AlH3(NMe3) adsorbed on bare NiAl(110), coverage 1.08 per nm², intact; rev-vdW-DF2; shortest Al-Ni bond length between adsorbate and surface 2.43 Å